Computed values

| Crystal | Symmetry | System | Theory | Defect formation energy [eV] |
|---|---|---|---|---|
| LiGeNbO5 | Pnma | neutral O vacancy (site 1 of 4), 32-atom cell, from the pure elements | DFT-PBE | 3.2 |